First-principles data

Migration of the strontium vacancy in strontium aluminum arsenide (Sr3Al2As4) (space group C2/c) (ion charge: 2, path: the easiest) was studied in r2SCAN+rVV10 on a learned potential's paths, where its activation energy for migration equals 0.95 eV.